Simulation summary

HSE06 on r2SCAN geometries run on amorphous multicomponent oxide with In, Ga and Zn cations in a mole ratio of 1:3:6, Zn atom (neighbours O at 1.88, 1.93 and 2.00 Å; nearest metal Zn at 2.63 Å; 1.56 Å from the defect) at an O vacancy with one H 4.0 Å away (charge 0; as H on metal; the missing O was bonded to 1 Ga and 3 Zn; the metals nearest to the vacant site are Zn at 1.6 Å, Zn at 1.7 Å, Zn at 1.8 Å, Zn at 3.5 Å and Zn at 3.5 Å) (remark: a learned potential made the glass; this form is never the stable one in HSE06) finished: atomic s spin population ρs in the PAW sphere = 0.016 electrons, p spin population ρp inside the atom's PAW sphere = 0.037 electrons, net spin of d character in the atom's projector augmented-wave sphere = 0.026 electrons
DFT (r2SCAN) run on amorphous InGaZnO4 (cooled at 270 K/ps), Zn atom (neighbours O at 1.80, 1.92 and 2.01 Å; nearest metal Ga at 3.08 Å; 2.19 Å from the defect) at an O vacancy with one H 3.7 Å away (charge 0; as H on metal; the missing O was bonded to 2 In and 1 Ga; the metals nearest to the vacant site are In at 2.0 Å, Zn at 2.2 Å, Zn at 2.6 Å, Zn at 2.7 Å and Ga at 2.9 Å) (remark: a learned potential made the glass; it may ionize in a larger cell) finished: atomic s spin population ρs in the PAW sphere = 0.000 electrons, p spin population ρp inside the atom's PAW sphere = 0.003 electrons, net spin of d character in the atom's projector augmented-wave sphere = 0.008 electrons